crystal  functional  remark  result
isolated Rh adatom on two pseudomorphic Co layers grown on Rh(111)  RPBE  not checked against measurements; it's partly embedded in the top layer; the added element's arrangement is assumed  hopping diffusion barrier in the easiest direction 0.243 eV; barrier for exchange with a surface atom 0.615 eV
single Mo adatom on 1 ML pseudomorphic Zn/Cu(111)  PBEsol  not checked against measurements; functionals disagree on its spin; the added element's arrangement is assumed  hopping diffusion barrier in the easiest direction 0.438 eV